At the r²SCAN level, Cu₃Au₃Ga in P6₃/m shows an unscreened plasma energy of the conduction electrons of 6.43 eV, a minimum unscreened plasma energy over polarizations of 5.67 eV, a Q_LSP (−ε′/ε″) at 633 nm of 1.9, an opaque-surface solar absorptance α_sol of 22 %, a T_lum (film thickness 10 nm) of 38 % and a width of the photon-energy range with hyperbolic dispersion of 0.00 eV.
At the r2SCAN+rVV10 level, RbCu₂Sc₃Te₆ in C2/m shows an average net Bader charge per Rb atom of 0.83 e, an average net Bader charge per Cu atom of 0.13 e, an average net Bader charge per Sc atom of 1.67 e and an average net Bader charge per Te atom of -1.02 e.